DFT results

gallium mononitride, calcium substituting for gallium complexed with tin substituting for gallium, charge +1, spin 1/2, about C1 symmetry, nucleus: Ga with 4 N at 1.93 to 1.95 Å, 4.65 Å from the atom with the most spin / HSE06 (remark: the sign means little, as η is near 1) / quadrupole coupling eQVzz/h of ⁶⁹Ga 4.84 MHz / field-gradient asymmetry η 0.96